First-principles data

Formula, Space group, System, measured, Method, Remark, Ionization potential [eV]
monoclinic HgCd3S3Se, No. 8, "(010)-oriented surface, 6.3 Å thin film", -, HSE06, -, 6.46
SrInAlTe4 (strontium indium aluminum telluride), -, "(100)-oriented film, film thickness ~12 Å, plane indexed on the ordered lattice, S replacing the outermost Te atoms", -, HISS, -, 6.06
rhombohedral Al2Ga2NP3, No. 160, "(11-20)-oriented surface, 5.5 Å thin film", -, r2SCAN+D3(BJ), -, 5.59
orthorhombic Zn3Cd2S4Se, No. 44, "(010)-oriented surface, 7.9 Å thin film", -, PBEsol, -, 5.59
Al5NP3As, Imm2, "(100) surface, 7.5 Å film", -, PBEsol, -, 5.19
cubic BaF2, Fm-3m, "(110) surface, 10.9 Å film", -, HSE06, -, 7.76
trigonal Na2ThF6 (sodium thorium fluoride), No. 162, "(11-20)-oriented surface, 11.3 Å thin film", -, PBEsol, -, 7.90
orthorhombic ZnTe (zinc telluride), No. 59, "(010)-oriented surface, 19.8 Å thin film", "ZnTe (cubic): ionisation energy = 5.76 eV (298 K, photoelectric threshold)", PBEsol+D3(BJ), -, 5.08
CuPt-ordered Ga2PAs, -, "(11-20)-oriented surface, 3.9 Å thin film", -, r2SCAN, -, 5.65
Ge3O4, -, "(010)-oriented film, thickness ~12 Å, S replacing the outermost O atoms", -, HISS, -, 5.80
orthorhombic LaLu2AlO6 (lanthanum lutetium aluminum oxide), No. 31, "(110)-oriented surface, 9.3 Å thin film", -, mBEEF, -, 4.64
rhombohedral AcFBrI, No. 160, "freestanding sheet, 2-layer", -, TASK, doubtful, 6.96